r2SCAN+U+rVV10 predicts that Mn(SO$_4$)$_2$ (P$\bar{1}$) has a bandgap pressure coefficient α$_P$ of 16.9 meV/GPa, a calculated change in band gap per unit volumetric strain of -0.47 eV, a calculated hydrostatic deformation potential of the lowest direct gap (dE/d ln V) of -0.91 eV, a slope of ln(magnetic moment) vs. ln(volume) of 0.17 and a K of 27.9 GPa.

r2SCAN+rVV10 gives CsBaTaS$_4$ (P2$_1$/m) a bandgap pressure coefficient α$_P$ of -23.5 meV/GPa, a calculated change in band gap per unit volumetric strain of 0.21 eV, a calculated hydrostatic deformation potential of the lowest direct gap (dE/d ln V) of -1.49 eV and a K of 9.0 GPa.

r2SCAN meta-GGA predicts that AlVO$_4$ (I$\bar{4}$) has a bandgap pressure coefficient α$_P$ of 360 meV/GPa and a K of 5.8 GPa.